First-principles data

When orthorhombic Ag₅AlSn₂ [Pmm2] is calculated with r2SCAN, the bulk modulus is 84 GPa.
We ran r2SCAN on rhombohedral Sc₅Zr₂Ta₃Os₁₀ [R3m] and found that its bulk modulus is 229 GPa.
We ran r2SCAN+rVV10 on Rh2SnTe [P21/m] and found that its bulk modulus is 141 GPa.
We ran r2SCAN on monoclinic YIn₃S₆ [P2₁/m] and found that its bulk modulus is 71 GPa.
When BaPt3P2 [C2/m] is calculated with r2SCAN, the bulk modulus is 113 GPa.
We ran r2SCAN+rVV10 on GdPd15SbSe31 [P1] and found that its bulk modulus is 44 GPa.
When Co28Ni [I-43m] is calculated with r2SCAN, the bulk modulus is 218 GPa.
We ran r2SCAN on KMo4S8 [P-1] and found that its bulk modulus is 37 GPa.
Measurements on TiNi (phase not stated) find a bulk modulus of 140 GPa. We ran r2SCAN on orthorhombic TiNi [Pnma] and found that its bulk modulus is 152 GPa.
We ran r2SCAN+rVV10 on orthorhombic ZnBe₂O₃ [Cmc2₁] and found that its bulk modulus is 200 GPa.
We ran r2SCAN+rVV10 on Ca3CdO4 [P4/nmm] and found that its bulk modulus is 127 GPa.
When orthorhombic KTiON [I2₁2₁2₁] is calculated with r2SCAN, the bulk modulus is 62 GPa.
When trigonal Ti₂ReNi₂Ga [P3̄m1] is calculated with PBEsol, the bulk modulus is 198 GPa.
When tetragonal TiNb₃Al₈ [P4mm] is calculated with r2SCAN, the bulk modulus is 135 GPa.
When monoclinic Ni₇Pt₂ [C2/m] is calculated with r2SCAN, the bulk modulus is 216 GPa.
We ran r2SCAN on SrPdSnSe2S2 [P4/nbm] and found that its bulk modulus is 33 GPa.
When trigonal ZrTa₂C₃ [P3̄m1] is calculated with r2SCAN, the bulk modulus is 302 GPa.
When rhombohedral Zr₄CN₃ [R3̄m] is calculated with r2SCAN, the bulk modulus is 253 GPa.
We ran r2SCAN on orthorhombic MnAl [Pnma] and found that its bulk modulus is 98 GPa.
We ran r2SCAN+rVV10 on monoclinic Sr₂CaWO₆ and found that its bulk modulus is 132 GPa.
When orthorhombic Mn₆Co₅Ga [Cmmm] is calculated with r2SCAN, the bulk modulus is 152 GPa.
When orthorhombic BiSbS₃ [Pnma] is calculated with r2SCAN+rVV10, the bulk modulus is 34 GPa.
We ran r2SCAN on Y6Nb21C26 [Fm-3m] and found that its bulk modulus is 252 GPa.
We ran r2SCAN on tetragonal Na₄Cu₆Mg₂As₄SeS₁₂ [I4̄2m] and found that its bulk modulus is 39 GPa.
We ran r2SCAN on Ge4Si5O18 [C2] and found that its bulk modulus is 42 GPa.
When TlO(OH) [P21/c] is calculated with r2SCAN+rVV10, the bulk modulus is 112 GPa.
We ran r2SCAN+U on rhombohedral CaFeSnSb₂(PO₄)₆ [R3] and found that its bulk modulus is 68 GPa.
Experimentally, NaMgF3 (orthorhombic perovskite, Pnma) has a bulk modulus of 75.7 GPa (298 K, adiabatic, isotropic average). When cubic NaMgF₃ [Pm3̄m] is calculated with r2SCAN, the bulk modulus is 79 GPa.
We ran r2SCAN+rVV10 on Li2SrS2 [P-3m1] and found that its bulk modulus is 47 GPa.
We ran r2SCAN on trigonal La₂O₂(O₂) [P3₁21] and found that its bulk modulus is 129 GPa.
When RuPtSn2 [P-3m1] is calculated with r2SCAN, the bulk modulus is 150 GPa.
We ran r2SCAN on monoclinic Zr₂Ta₂C₃ [C2/m] and found that its bulk modulus is 220 GPa.